* In5P4As [I-4m2], +1.5% biaxial strain in the (001) plane: PBE+D4 calculated minimum direct band gap 0.189 eV
* AuAg2Cu2In7 [P2]: r2SCAN+D3(BJ) electronic density of states near the Fermi level (within about 0.4 eV) 0.349 states/eV per atom